crystal & symmetry & functional & remark & total magnetic moment per atom [Bohr magnetons per atom] \\
\hline
AcPtS$_3$Y & No. 63 & DFT (r2SCAN) & - & 0.00 \\
HfMoRe$_3$Ta & No. 164 & DFT (r2SCAN) & - & 0.00 \\
Cu$_3$KTe$_3$ & No. 69 & r2SCAN+rVV10 & - & 0.00 \\
TiIrSi & P-62m & DFT (r2SCAN) & - & 0.00 \\
H$_4$Mg$_2$Ni & No. 198 & r2SCAN+rVV10 & - & 0.00 \\
HfLa$_2$O$_8$W & No. 5 & hybrid DFT (HSE06) & - & 0.00 \\
Mn$_3$O$_4$Sr & No. 221 & DFT (r2SCAN) & - & 0.00 \\
S$_2$Ti & No. 58 & DFT (PBE) & - & 0.00 \\
Fe$_5$O$_{12}$Sc$_3$ & No. 230 & r2SCAN+U & the magnetic order is undecided & 0.25 \\
layered perovskite F$_4$MgRb$_2$ & - & r2SCAN0 & - & 0.00 \\
Be$_4$CuNb & No. 65 & DFT (r2SCAN) & - & 0.00 \\
Ba$_2$MgO$_3$ & No. 71 & DFT (r2SCAN) & - & 0.00 \\
FeCo3 & P4/mmm & DFT (r2SCAN) & - & 2.14 \\
Ag$_2$RaSnTe$_4$ & No. 20 & r2SCAN+rVV10 & - & 0.00 \\
CoH$_5$Mn$_3$ & No. 15 & DFT (r2SCAN) & - & 0.00 \\
Nb$_2$O$_4$Rb & No. 25 & DFT (r2SCAN) & - & 0.00 \\
PdSe$_5$Ta$_2$ & No. 12 & DFT (r2SCAN) & - & 0.00 \\
BaPtSbSn$_2$ & No. 107 & DFT (r2SCAN) & - & 0.00 \\
AlFO$_5$Si$_2$ & No. 1 & DFT (r2SCAN) & - & 0.00 \\
H$_6$LaTh$_2$ & No. 139 & r2SCAN+rVV10 & - & 0.00 \\
GdNbO4 & I41/a & r2SCAN+rVV10 & - & 0.00 \\
AuNV$_3$ & No. 221 & DFT (PBEsol) & - & 0.00 \\
H$_8$MgV$_{11}$ & No. 123 & DFT (PBE) & - & 0.00 \\
SiAs2 & Fmm2 & r2SCAN+rVV10 & - & 0.00 \\